Computed values

Calculations on Hg₂Li₃SbO₆ (space group C2/m, no. 12) with LDA yield an average distance from the Hg site to its 6 nearest neighbors of 2.384 Å.